Crystal  Symmetry  Method  Magnetization M [μB/atom]
Ag4Sn  I4/m, no. 87  r²SCAN+rVV10  0.0